Formula	Case	Theory	Remark	Result
yttrium substituted on the hafnium site at the 180° domain wall on (010) in ferroelectric Pca2_1 HfO2	with the tetragonal pattern reversed and the polar layers in register, which is locally Pbca, charge -1, defect at (0, 0, 0) of the non-polar parent's cell, one defect per 53 Å² of wall, wall moving with oxygen crossing the cation plane	HSE06 on r2SCAN+rVV10 geometries	not checked against measurements; uncorrected for its images' field, which can attract the wall	energy barrier for the DW to step through the point defect, easy direction of motion 1.043 eV; activation energy for the domain wall to step through the defect (harder direction) 1.069 eV; highest overall energy barrier for domain-wall motion past the defect in the easier direction 1.043 eV; overall migration barrier of the domain wall past the defect in the harder direction 1.069 eV
unsupported w-AlN(0001) film (P6_3mc, 6 cation layers)	2×2 cell, with 4 × (F⁻ added on the positive face and H⁺ added on the negative face) per 33 Å² cell	r2SCAN on r2SCAN+rVV10 geometries	not checked against measurements; unsure, as the film's gap is nearly or fully closed in r2SCAN+rVV10; sensitive to the arrangement of H	vacuum level difference between the polar faces (positive minus negative) 5.27 eV